Computed values

Within r2SCAN+rVV10//rev-vdW-DF2, the surface reaction H₂O(ads) + O(ads) → 2 OH(ads) on Ir(111) (remark: not checked against measurements) is found to have a ΔE of reaction with adsorbates at infinite separation of 0.47 eV.
Within optB88-vdW//r2SCAN+rVV10, the reaction CH3SO3* → CH3* + SO2* + O* at a full inhibitor layer of methanesulfonic acid (bound by MeSO3H → CH3SO3* + ½ H2; 6.1 per nm²) on bare tungsten(110) (supercell area of 1.48 nm²) (remark: r2SCAN+rVV10 missed its lab check on layers' densities and losses; other bonds change too; the products may lie far above their lowest places) is found to have a reaction energy to the adsorbed products of 0.97 eV.
the surface reaction cyclo[C(C(C)(CH₂))CCHC(CH₃)(O)CHCH](a) → cyclo[C(C(C)(CH₂))CCC(CH₃)(O)CHCH](a) + H(a) on the Ru(10-11) facet was studied in r2SCAN+rVV10//rev-vdW-DF2 (remark: not checked against measurements), where its ΔE of reaction with adsorbates at infinite separation equals -0.16 eV.
the reaction CC(O)CHC(C)O* → CC(O)CHCO* + C* on Rh(211) was studied in rev-vdW-DF2 (remark: not checked against measurements), where its ΔE of reaction with adsorbates at infinite separation equals -0.02 eV.
The reaction BuNH2 → C4H10N* + H* (by C-H scission, with the H going to the surface's N; BuNH2 = butylamine) on pristine (100) surface of TiN (supercell area of 1.16 nm²) was studied in r2SCAN+rVV10 (remark: not checked against measurements), where its reaction energy from the separated reactants to the adsorbed products equals -0.07 eV.
Within rev-vdW-DF2, scission of SiHCl* into SiCl* and H* on Si-terminated MnP-type RhSi(011) (cell axes ordered b < a < c) (remark: not checked against measurements) is found to have a ΔE of reaction with adsorbates at infinite separation of 0.07 eV.
Within r2SCAN+rVV10//rev-vdW-DF2, AlH₂I(ads) → AlH₂(ads) + I(ads) on NiAl(110) with mixed Al/Ni termination (remark: this method puts whole depositions too far uphill) is found to have a ΔE of reaction with adsorbates at infinite separation of -0.16 eV.
Within rev-vdW-DF2//r2SCAN+rVV10, the reaction OH* + H2 → H* + H2O on Cu2O(100) with 5.6 bridging OH per nm² (a model of copper's native oxide) (1.43 nm² cell) (remark: not checked against measurements; the gaseous product is hardly bound there) is found to have a reaction energy from the separated reactants to the adsorbed products of 0.59 eV.
Within RPBE//r2SCAN+rVV10, the reaction SiH3Cl(g) → SiH2Cl* + H* (dissociative adsorption) at neighbouring atoms of two dimers in one row (bare Ge and bare Ge) on bare silicon (001) wafer surface, 2×1 reconstructed (surface supercell of 2.36 nm²) (remark: not checked against measurements; a state with two lone dangling bonds may have a lower, spin-polarized form) is found to have a ΔE_rxn from the separated reactants to the product of -0.62 eV.
Within r2SCAN+rVV10//rev-vdW-DF2, Ta(CH₂)(CH₃)(ads) → Ta(CH₃)(ads) + CH₂(ads) on Al₃Ta(110) with Al termination (remark: this method puts whole depositions too far uphill) is found to have a ΔE of reaction with adsorbates at infinite separation of 0.97 eV.
Within RPBE//rev-vdW-DF2, the H-transfer step from adsorbed Co(C₂H₅)Cl to the Co(0001) surface, Co(C₂H₅)Cl* → Co(C₂H₄)Cl* + H* (remark: this method puts whole depositions too far uphill) is found to have a ΔE of reaction with adsorbates at infinite separation of -0.07 eV.
The reaction [C5H13O2Si]* + Ru(chd)(CO)3 → [C5H13O2Si]Ru(chd)(CO)2* + CO (Ru(chd)(CO)3 = tricarbonyl(1,3-cyclohexadiene)ruthenium) at a full inhibitor layer of trimethoxy(propyl)silane (bound by Si(nPr)(OMe)3 + H* → SiC5H13O2* + CH4O; 2.8 per nm²) on OH-terminated amorphous SiO₂ (4.1 OH nm⁻²) (supercell area of 1.45 nm²) was studied in r2SCAN+rVV10 (remark: not checked against measurements; one patch of a glass that a learned potential made; the slab has a lower form), where its reaction energy from the separated reactants to the adsorbed products equals 1.11 eV and its overall reaction energy, separated reactants to separated products equals 1.24 eV.
the dissociation step CCHCHCC(ad) → CHCHCC(ad) + C(ad) on β-Mo₂N(001) with mixed Mo/N termination was studied in optB88-vdW//rev-vdW-DF2 (remark: not checked against measurements), where its ΔE of reaction with adsorbates at infinite separation equals -0.43 eV.
*SiIN(CH₃)₂ → *SiN(CH₃)₂ + *I on C54-TiSi₂(111) (Si-terminated) was studied in optB88-vdW//rev-vdW-DF2 (remark: not checked against measurements), where its ΔE of reaction with adsorbates at infinite separation equals 0.17 eV.
The reaction O-H* + MoCl5 → O-MoCl4* + HCl at a full inhibitor layer of (dimethylamino)trimethylsilane (bound by SiMe3(NMe2) + H* → SiC3H9* + C2H7N; 2.5 per nm²), less one molecule per cell, on amorphous Si₂N₂O functionalized with NH₂ at 1.7/nm², OH at 3.4/nm² and NH at 3.4/nm² (supercell area of 1.18 nm²) was studied in HSE06-D3(BJ)//r2SCAN+rVV10 (remark: not checked against measurements; its edge-sharing tetrahedra may be unusually reactive; one patch of a glass that a learned potential made; the slab has a lower form), where its reaction energy from the separated reactants to the adsorbed products equals -1.59 eV and its overall reaction energy, separated reactants to separated products equals -1.15 eV.
Within RPBE//r2SCAN+rVV10, the reaction SiH3* + H* → SiH2* + H2(g) (elimination from an adsorbed fragment; the group's H leaves with the other site's H) at two neighbouring atoms of a step's edge (Si-SiH3 and Si-H) on otherwise H-terminated 4H-SiC(000-1) with bilayer steps (surface supercell of 2.62 nm²) (remark: not checked against measurements) is found to have an energy change of reaction, final state = separated products of 1.15 eV, a reaction energy ΔE before by-product desorption, products adsorbed of 1.17 eV and a product desorption energy of -0.02 eV.
the RuCl₄* ⟶ RuCl₃* + Cl* dissociation on the mixed Ru/Si-terminated (110) facet of RuSi (CsCl type) was studied in optB88-vdW//rev-vdW-DF2 (remark: this method puts whole depositions too far uphill), where its ΔE of reaction with adsorbates at infinite separation equals 0.02 eV.
The reaction MoO2Cl2 → MoO2Cl* + Cl* on bare cubic TaN(100), distorted (supercell area of 1.54 nm²) was studied in RPBE//r2SCAN+rVV10 (remark: not checked against measurements; a structure isn't fully relaxed; its electronic state is in doubt; the ideal slab's distortion is peculiar to this cell; the product is barely a minimum), where its reaction energy from the separated reactants to the adsorbed products equals -3.13 eV.
Within rev-vdW-DF2//r2SCAN+rVV10, the reaction [C4H9S]* + HfCl4 → Cl* + [C4H9S]HfCl3* at a full inhibitor layer of butanethiol (bound by BuSH → C4H9S* + ½ H2; 5.9 per nm²), less one molecule per cell, on bare molybdenum(110) (supercell area of 1.54 nm²) (remark: not checked against measurements; the separated products may be too high) is found to have an overall reaction energy, separated reactants to separated products of 1.04 eV.
The reaction H* + H* → H2(g) (recombinative desorption) at neighbouring atoms of two dimers in one row (Si-H and Si-H) on otherwise clean Si(001)-2x1 strained in plane by −1.5% (surface supercell of 2.29 nm²) was studied in RPBE//r2SCAN+rVV10 (remark: not checked against measurements; a state with two lone dangling bonds may have a lower, spin-polarized form), where its energy change of reaction, final state = separated products equals 1.29 eV, its reaction energy ΔE before by-product desorption, products adsorbed equals 1.31 eV and its product desorption energy equals -0.02 eV.
Within optB88-vdW//r2SCAN+rVV10, the reaction MoCl5 → MoCl4* + Cl* at a full inhibitor layer of trimethoxy(propyl)silane (bound by Si(nPr)(OMe)3 + H* → SiC5H13O2* + CH4O; 2.0 per nm²) on amorphous TiO2 with 4.1 OH per nm² (1.46 nm² cell) (remark: not checked against measurements; one patch of a glass that a learned potential made) is found to have a reaction energy from the separated reactants to the adsorbed products of -1.54 eV.
The reaction Si-C + HBr → Si-Br + H-C of one molecule with one Si-C bond in SiBCN (amorphous, 8 at% H, model formula Si₂₈B₂₄N₅₄C₈H₁₀) (at one 1.77 Å bond picked for a low product, with the attacked Si bonded to 2 N and 1 C, and the leaving C to 1 B and 2 Si at angles of 110° and 117° to the bond) was studied in rev-vdW-DF2 on r2SCAN+rVV10 geometries (remark: the same calculation in r2SCAN+rVV10 missed its lab check on reaction energies; the glass is a bond-switching model; other bonds change too; this glass's gap and easiest reactions may be those of defects; the molecule splits at another bond first; the attacked bond doesn't fully break), where its product-state energy with the free molecule plus empty glass as the zero of energy (negative = more stable) equals -2.63 eV.
The reaction N-H* + Si3H8 → N-SiH2(SiH3)* + SiH4 on amorphous Si₃N₄ with surface densities of 4.3 NH₂ and 4.3 NH per nm² (supercell area of 1.16 nm²) was studied in ωB97M-V//r2SCAN+rVV10 (remark: not checked against measurements; its edge-sharing tetrahedra may be unusually reactive; one patch of a glass that a learned potential made; other bonds change too; the slab has a lower form), where its reaction energy from the separated reactants to the adsorbed products equals -1.26 eV, its overall reaction energy, separated reactants to separated products equals -0.88 eV and its by-product desorption energy equals 0.38 eV.
the reaction SiHN(C(CH3)(NCH(CH3)2))(CH(CH3)2)* → SiN(C(CH3)(NCH(CH3)2))(CH(CH3)2)* + H* on Si-terminated NiSi2(111) was studied in RPBE//rev-vdW-DF2 (remark: not checked against measurements), where its ΔE of reaction with adsorbates at infinite separation equals -0.23 eV.
The reaction Si-O + HBr → Si-Br + H-O of one molecule with one Si-O bond in porous organosilica glass (SiCOH) with Me/Si = 2/3 (simulation cell: Si₂₇C₁₈O₄₅H₅₄) (for one representative 1.62 Å Si–O bond, attacked Si coordinated by 4 O, leaving O by 2 Si, Si–O–Si angle 141°) was studied in rev-vdW-DF2 on r2SCAN+rVV10 geometries (remark: the same calculation in r2SCAN+rVV10 missed its lab check on reaction energies; the glass is a bond-switching model), where its product-state energy with the free molecule plus empty glass as the zero of energy (negative = more stable) equals 0.14 eV.
Within r2SCAN on r2SCAN+rVV10 geometries, the reaction Si-N + NH3 → Si-NH2 + H-N of one molecule with one Si-N bond in a-Si₄O₅N₂ (one typical site, r(Si–N) = 1.71 Å, CN of attacked Si = 1 O + 3 N, CN of leaving N = 3 Si, θ(Si–N–Si) = 113°, 119° from the reacting bond) (remark: the same calculation in r2SCAN+rVV10 missed its lab check on reaction energies; a learned potential made the glass; the attacked bond doesn't fully break) is found to have a product-state energy with the free molecule plus empty glass as the zero of energy (negative = more stable) of 1.96 eV.
Within RPBE//rev-vdW-DF2, splitting of chemisorbed SiHI₂ into adsorbed SiI₂ and a hydrogen adatom on Si-terminated CoSi₂(111) (remark: not checked against measurements) is found to have a ΔE of reaction with adsorbates at infinite separation of -0.26 eV.
Within RPBE//rev-vdW-DF2, Co(PF₃)* → Co* + PF₃* on the Al/Co-terminated (110) surface of CoAl (remark: this method puts whole depositions too far uphill; may include the slab's own magnetism; the program warned about an electronic state) is found to have a ΔE of reaction with adsorbates at infinite separation of -0.80 eV.
splitting of chemisorbed SiH₂F₂ into adsorbed SiHF₂ and a hydrogen adatom on Si-terminated Mo₃Si(110) was studied in rev-vdW-DF2 (remark: not checked against measurements), where its ΔE of reaction with adsorbates at infinite separation equals 0.36 eV.
Within rev-vdW-DF2//r2SCAN+rVV10, the reaction [C6H5N]H* + Ru(EtCp)2 → [C6H5N]Ru(EtCp)* + EtCpH (Ru(EtCp)2 = bis(ethylcyclopentadienyl)ruthenium) at a full inhibitor layer of aniline (bound by aniline + OH* → C6H6N* + H2O; 4.5 per nm²), less one molecule per cell, on OH-terminated amorphous Al₂O₃ (7.2 OH nm⁻²) (supercell area of 1.11 nm²) (remark: not checked against measurements; one patch of a glass that a learned potential made; the slab has a lower form) is found to have a reaction energy from the separated reactants to the adsorbed products of 2.33 eV and an overall reaction energy, separated reactants to separated products of 2.15 eV.
Within optB88-vdW//rev-vdW-DF2, NO* dissociation to N* and O* on the Si-terminated NbSi₂(10-12) surface (remark: not checked against measurements; the surface itself rearranges) is found to have a ΔE of reaction with adsorbates at infinite separation of -3.36 eV.
The reaction BH3(g) + H* → BH2* + H2(g) (exchange with a surface group; the two bonds swap partners) at a surface Ge atom on hydrogen-terminated Ge(001)-2×1 surface (surface supercell of 2.56 nm²) was studied in HSE06-D3(BJ)//r2SCAN+rVV10 (remark: not checked against measurements), where its reaction energy ΔE, separated reactants → separated products equals -0.19 eV.